{"formula": "CaCu3S3", "sg": "R-3, No. 148", "xc": "PBEsol", "DOS near EF (about ±0.4 eV) [states/eV per atom]": 0.625}